NbSiC2 [P3m1] by DFT-PBEsol → density of states within about 0.4 eV of the Fermi level 0.396 states/eV per atom